First-principles data

Formula; System; Method; Remark; Transition-state interatomic distance of the Ta–N bond broken in the reaction [Å]; Lower bound on the imaginary mode frequency at the first-order saddle point [cm^-1]
clean (110) surface of W; reaction Ta(NMe2)5 → Ta(NMe2)4* + NMe2* (dissociative adsorption), 1.13 nm² cell; r2SCAN+rVV10; other bonds change too; 2.59; 41